DFT results

At the LDA level, KRbNaIrBr<sub>6</sub> (space group Cm) shows a computed band gap of 1.59 eV.